Calculated properties

intermetallic ZrNiAg₂ (space group Pmmn) was studied in DFT-r2SCAN, where its formation energy from the elements equals -0.2 eV/atom.
GaAg₃SiO₅ (space group C2/c) was studied in DFT-r2SCAN, where its formation energy from the elements equals -1.4 eV/atom.
Within DFT-r2SCAN, the scandium iron silicide ScFe₃Si₂ (space group P6/mmm) is found to have a formation energy from the elements of -0.5 eV/atom.
Within r2SCAN+rVV10, Au₂SbO₃ (space group P1̄) is found to have a formation energy from the elements of -0.8 eV/atom.
intermetallic HfZrTi₂Mn₈ (space group R3m) was studied in DFT-r2SCAN, where its formation energy from the elements equals -0.1 eV/atom.
the cesium bismuth copper sulfide Cs₃Bi₂Cu₃S₆ (space group C2/m) was studied in r2SCANh, where its formation energy from the elements equals -0.8 eV/atom.
In experiments on Cu2S (phase not stated), the formation enthalpy is -0.2882 eV/atom (298 K). tetragonal Cu₂S (nonmagnetic calculation) was studied in r2SCAN+rVV10, where its formation energy from the elements equals -0.2 eV/atom.
Within DFT-r2SCAN, the copper vanadium oxide CuV₈O₂₀ (space group Pmm2) is found to have a formation energy from the elements of -2.4 eV/atom.
the lead titanium oxide PbTiO₂ (space group P2/c) was studied in r2SCAN+U+rVV10, where its formation energy from the elements equals -2.4 eV/atom.
Within r2SCAN+U+rVV10, the bismuth nickel oxide Bi₃NiO₆ (space group P1) is found to have a formation energy from the elements of -1.3 eV/atom.
Within r2SCAN+U, the zinc cobalt oxide Zn₅Co₂O₈ (space group Cm) is found to have a formation energy from the elements of -1.5 eV/atom.
the iron vanadium sulfide Fe₂VS₄ (space group P3̄m1) was studied in DFT-r2SCAN, where its formation energy from the elements equals -0.8 eV/atom.
Within DFT-r2SCAN, the beryllium niobium oxide BeNb₃O₆ (space group Cmc2₁) is found to have a formation energy from the elements of -2.6 eV/atom.
CsK₂Mg₄Ga₄(NO)F₂₄·H₂O (space group P1) was studied in DFT-r2SCAN, where its formation energy from the elements equals -2.9 eV/atom.
the hafnium tin telluride HfSnTe₃ (space group Pnma) was studied in DFT-r2SCAN, where its formation energy from the elements equals -0.7 eV/atom.
the lithium technetium oxide LiTcO₄ (space group P2₁/c) was studied in DFT-r2SCAN, where its formation energy from the elements equals -1.8 eV/atom.
the rhodium indium antimonide RhInSb₂ (space group Cmce) was studied in r2SCAN+rVV10, where its formation energy from the elements equals -0.3 eV/atom.
the strontium niobium molybdenum oxide Sr₂NbMoO₆ (space group P2₁/c) was studied in DFT-HSE06, where its formation energy from the elements equals -2.7 eV/atom.
Within r2SCAN+rVV10, the samarium beryllium scandium sulfide SmBe₂ScS₅ (space group Cm) is found to have a formation energy from the elements of -1.8 eV/atom.
Within DFT-r2SCAN, MnCoB2 (space group Pmc21) is found to have a formation energy from the elements of -0.3 eV/atom.
the yttrium scandium rhodium boride Y₃Sc₇Rh₆B₁₄ (space group P6/mmm) (nonmagnetic calculation) was studied in DFT-r2SCAN, where its formation energy from the elements equals -0.8 eV/atom.
Within r2SCAN+rVV10, the titanium gold arsenide Ti₂Au₅As₂ (space group C2/m) is found to have a formation energy from the elements of -0.2 eV/atom.
Within DFT-r2SCAN, the vanadium molybdenum carbide VMoC₂ (space group R3̄m) is found to have a formation energy from the elements of -0.3 eV/atom.
La₂Ge₂VN₅ (space group P4̄) was studied in DFT-r2SCAN, where its formation energy from the elements equals -1.0 eV/atom.